Q: What does DD-PBE0 on HSE06 geometries give for a Ru substitutional on Si (RuSi) in 4H-carborundum (P6_3mc, hexagonal) (4H polytype, charge +1, spin 1/2, on the hexagonal site of Si, about C1 symmetry, nucleus: Si with 4 C at 1.88 to 1.91 Å, 3.1 Å from the atom with the most spin) (remark: sensitive to the k-mesh)?
A: The local spin population from Voronoi analysis is 0.019 electrons.